| formula | symmetry | case | theory | remark | result |
|---|---|---|---|---|---|
| AgAuSnTiTe4 | C2 | - | PBEsol | - | calculated bandgap 0.0 eV |
| SrRhGa | P4/nmm | - | PET-MAD-S 1.6 (machine-learned potential) | - | volume per atom 24 Å³/atom |
| FeCoSi | Pnma | - | vdW-DF2 | - | magnetic moment 0.2 μB/atom |
| Ti3MoCo2 | - | slab cut parallel to the (101) plane, ~9 Å thick ({310} of the parent cubic lattice), outermost Co replaced by Ir | PBEsol | - | DOS within ~0.2 eV of E_F 1.044 states/eV per atom; spin polarization P close to the Fermi level 8.62 %; maximum local spin moment 0.749 μ_B |
| Cd4ZnSeTe4 (100) surface | I-4m2 | film 4.5 angstroms in thickness | HSE06 | - | valence band maximum below the vacuum level 5.9 eV |
| Y3Ni6Al2 | Im-3m | Sn substituting for Al, 1 in 8 | PET-MAD-S 1.6 (machine-learned potential) | - | substitution energy 0.5 eV |
| MoWRu4Ni4 | Amm2 | - | rev-vdW-DF2 | doubtful: it includes the strain energy of another functional's geometry | mixing energy relative to MoRu2Ni2 and WRu2Ni2 in the I4mm structure -0.101 meV atom⁻¹ |
| Sc2Hf3N4 (10-10) surface | P-3m1 | film 5.5 angstroms in thickness | PBEsol | - | DOS within ~0.2 eV of E_F 0.742 states/eV per atom |